Computed values

With rev-vdW-DF2 on r2SCAN+rVV10 geometries, we obtain for one H2O molecule in non-crystalline SiOCN with 11 atom % H (represented by Si₄₀O₄₀N₁₈C₁₀H₁₄) (remark: not checked against measurements; the glass is a bond-switching model; for the intact gas, which may also react with the glass; in some cells the top is approximate, as no saddle converged) a median permeation barrier over 5 cells (highest point on the lowest-barrier path through the glass, relative to the free gas) of 0.19 eV and an overall diffusion barrier along the optimal minimum-energy path (MEP) through the glass, referenced to the lowest-energy site (5-cell median) of 0.92 eV.
Calculations on a slab model of the antipolar orthorhombic Pbca HfO₂ (100) surface (free-standing, 6 cation layers) (atomic oxygen chemisorbed as peroxide, 1 per side in each 26 Å² surface cell, axes of the 10.0 × 5.2 × 5.0 Å cell) with r2SCAN+rVV10 (remark: not checked against measurements; the k-mesh can miss a band edge) yield a mean IE of the two faces of 7.31 eV, a mean electron affinity of the two faces of 3.01 eV and a calculated energy gap (counting any surface states) of 4.3 eV.
Calculations on an O atom (bonded to 3 In and 1 Ga at 1.95 to 2.45 Å) in amorphous In-Ga-Zn oxide (In:Ga:Zn = 2:1:1) (defect-free, quenched sample 7) with LAK on r2SCAN geometries (remark: such values missed their lab check; a learned potential made the glass) yield a ¹⁷O NMR quadrupolar coupling parameter C_Q of 2.47 MHz.
With ωB97X-D3(BJ), we obtain for gaseous Si2H5⁻ (singlet, anion of: disilanyl radical) a Hirshfeld atomic charge of central Si of -0.37 e, a charge from Hirshfeld population analysis on each terminal H bound to the central Si of -0.14 e and a net Hirshfeld charge of the SiH3 fragment of -0.34 e.
Calculations on substitutional Pt (Pt_Si) in diamond cubic Si (net magnetization 1 μB (q = +1), 0 μB (q = 0)) with HISS (remark: the spin is unsure; such values missed their lab check) yield a 0 K emission peak width (FWHM) for capture of a VBM hole by the 0 charge state of 0.13 eV.
Calculations on the solute Mo on the (0001) surface of Ru (P63/mmc) (unreconstructed, with the A step (close-packed, with a square microfacet), on the vicinal (01-19) surface with terraces 10.5 Å wide on average, between A and B steps in turn, one Mo per 8.1 Å of step, with Mo in place of a top-layer Ru atom in the terrace's middle) with DFT (PBEsol) yield a Mo magnetic moment of 0.0 Bohr magnetons.
With ωB97M-V without VV10//ωB97X-D3(BJ), we obtain for gaseous HfOI2 (name: diiodooxohafnium) an electric dipole moment of 2.04 D.
With harmonic transition-state theory on rev-vdW-DF2, we obtain for acac ligand detachment from Rh(acac)3* to give Rh(acac)2* + acac* on Rh(111) with O preadsorbed at 5.1 × 10¹⁴ atoms/cm² (1.57 nm² cell, acac: acetylacetonate) (remark: this method missed its lab check on clean surfaces' barriers; any barrier to entering the layer is left out; DFT didn't follow the whole path; may be too fast, as any rise to the separated fragments isn't counted) a log10 γ (reaction probability per gas-phase collision with the surface, no blocking by the layer, 300 °C) of -4.8.
With LAK ΔSCF on r2SCAN geometries, we obtain for an In atom (neighbours O at 2.06, 2.08, 2.12 and 2.25 Å; H at 1.81 Å; nearest metal In at 3.14 Å; 1.81 Å from the defect) at an O vacancy holding one H (charge -1; as H on metal; the missing O was bonded to 4 In; nearest metals In at 2.2 Å, In at 2.2 Å, In at 2.2 Å, In at 2.3 Å and In at 3.6 Å) in amorphous In-Ga-Zn-O (In:Ga:Zn = 10:1:1) (remark: not checked against measurements; a learned potential made the glass; it may ionize in a larger cell; metals trap two of the electrons, and in HSE06 such forms are almost never as stable as charge +1; without the cell's charged background, about 0.2 eV higher per unit of positive charge) an In 3d core-level binding energy shift relative to the In average in the defect-free film of 0.03 eV.
With DFT (PBEsol), we obtain for a NaCl-type MgO–BeO superlattice with (001) orientation (stacking: 3/1 cation planes, applied stress: none, space group: P21) (remark: not checked against measurements; functionals give different space groups) a softest optical mode frequency at Γ (16 atoms per cell, LO-TO splitting not included) of 179 cm⁻¹ and a highest Γ-point optical phonon frequency (16-atom cell, without LO-TO splitting) of 862 cm⁻¹.
With r2SCAN+rVV10, we obtain for initially bare amorphous InGaZnO4, after adsorbing 1.7 HF per nm² (1.16 nm² cell) (remark: a rebuilt layer, which a real surface needn't reach; from a provisional projection; one patch of a glass that a learned potential made) an average Ga-O back-bond ICOHP before surface modification (bonds that stay intact, surface Ga that receives 1 added F) of -5.68 eV and a mean ICOHP per intact Ga–O back bond in the modified surface, surface Ga carrying 1 added F of -5.62 eV.
Calculations on the reaction MoCl5 → MoCl4* + Cl* at a full inhibitor layer of trimethylamine (bound by NMe3 → C3H8N* + ½ H2; 3.3 per nm²), less one molecule per cell, on bare (110) face of molybdenum (1.54 nm² periodic slab model) with optB88-vdW//r2SCAN+rVV10 (remark: not checked against measurements; other bonds change too) yield a reaction energy from the separated reactants to the adsorbed products of -6.57 eV.